Computed values

According to OFR2, tetragonal AlCo4GaTi2 in P4/mmm, tetragonal (remark: doubtful: it includes the strain energy of another functional's geometry) has a ΔE_f of -0.51 eV/atom.

According to r²SCAN, KTcBr6 in R-3 has an atomic volume of 32.2 Å^3/atom.